[r2SCAN+rVV10] Al2 Cu1 O6 Sb1 (#33): average volume per atom = 10.4 Å3/atom
[r²SCAN] Al1 F1 O2 Sr1 (#33): ΔE_f = -3.48 eV atom⁻¹
[r2SCAN+rVV10] mercury telluride HgTe (#164), (11-22)-oriented surface (remark: perhaps lowered by a distortion): surface energy per unit area = 0.20 J m⁻²
[HSE] Li2NiP4O12 (P-1) (remark: the magnetic order is undecided): net magnetic moment μ = 0.11 μB/atom
[r2SCAN+rVV10] wurtz-kesterite Ag2ZnSiS4: average volume per atom = 20.5 Å3/atom
[r2SCAN+U] Cs3NaFe12O20 (Fm-3): energy gain of noncollinear order over the lowest collinear state = 9.1 meV per magnetic atom, energy lowering due to spin noncollinearity with the structure frozen = 10.9 meV per magnetic atom, E(lowest coplanar or collinear) − E(noncoplanar) = 2.8 meV per magnetic atom, stabilisation energy of the lowest-energy order found (collinear or non-collinear) with respect to the candidate's own magnetic order = 9.8 meV per magnetic atom, angle between the nearest non-collinear spins = 144 deg, resultant moment per magnetic site with spin orientations relaxed = 0.00 Bohr magnetons
[r²SCAN] GeS2 (Ibam): computed min. direct gap = 2.42 eV
[r2SCAN+DMFT at 600 K with a fixed double counting] Cu2 Fe1 Ge4 Sr4 Zn1 (#156), double counting: fixed, kelvin: 600: spectral weight on magnetic ions normalised to the total at the poorer edge of the DMFT energy gap, assigned 0 if there is no gap or a broad band sets it = 0.00 %
[r2SCAN+rVV10] Cu2 Ge2 Te3 (#4): average volume per atom = 25.8 Å3/atom
[r²SCAN] Ag2 Al1 B1 O4 (#33): average volume per atom = 13.2 Å3/atom
[r²SCAN] O2 P2 Sr5 (#123): volumetric mass density = 3.82 g/cm³, energy above the convex hull of competing phases = 141 meV per atom, E_coh per atom = 4.29 eV atom⁻¹
[r²SCAN] thorium silicide ThSi (#63): ΔE_f = -0.70 eV atom⁻¹ [observed: ThSi (Pnma): formation enthalpy = -126 kJ/mol (298 K)]